[r2SCAN+rVV10] clean α-Al2O3(0001) slab, surface O atom (bonded to 3 Al, and to Hf of the adsorbate; level with the adsorbate-free surface's top heavy atom; one of 3 alike) beside reacted HfI4 (split into HfI3 (on Al and O) and I (on Al)), surface concentration Γ = 0.73 nm⁻² (remark: other products may be lower): shortest O–Al bond length = 1.82 Å, max. O-Al bond distance = 2.18 Å, interatomic distance of the O-Hf bond (substrate to adsorbate) = 2.04 Å